Computed values

gaseous V(SH)⁺, quartet, cation of: (sulfanyl)vanadium
functional: ωB97X-D3(BJ)
q_Hirshfeld(V): 0.95 e
q_Hirshfeld(SH): 0.05 e
Hirshfeld spin on V: 3.07
Hirshfeld spin population on the sulfanyl ligand: -0.07